Computed values

Y5Ru2Zn in I4/mcm was studied in r2SCAN meta-GGA, where its bulk modulus equals 60 GPa.
Within r2SCAN meta-GGA, GaMnNb in Imma, No. 74 is found to have a field gradient Vzz (Nb) of -1.11 ×10²¹ V/m², a field gradient's asymmetry (Nb) of 0.66, a quadrupole coupling size (Nb) of 8.57 MHz, a highest NQR line (Nb) of 1.38 MHz, a field gradient Vzz (Mn) of 1.55 ×10²¹ V/m² and a field gradient's asymmetry (Mn) of 0.07.
Zn5TaTi6 in Immm, No. 71 was studied in r2SCAN meta-GGA, where its bulk modulus equals 123 GPa.
YAlSe3 in Pm was studied in r2SCAN+rVV10, where its mean electron effective mass equals 0.71 electron masses.